{"formula": "ordered Rb0.5K2.5As", "sg": "P3m1, No. 156", "case": "(11-20) surface plane, 11.5 Å thick film", "xc": "HSE06", "electron affinity [eV]": 2.10}